| compound | system | functional | remark | quadrupole coupling C_Q of ⁷¹Ga [MHz] |
|---|---|---|---|---|
| amorphous InGaZnO4 with a low mass density of 5.53 g cm⁻³ | Ga atom (bonded to 4 O; 3.19 Å from the defect) at interstitial H (charge +1; as a hydroxyl; nearest metals Zn at 2.3 Å, Ga at 2.4 Å, Zn at 2.8 Å, Zn at 2.9 Å and Zn at 3.1 Å) | LAK on r2SCAN geometries | such values missed their lab check; a learned potential made the glass; the sign means little, as η is near 1 | -8.7 |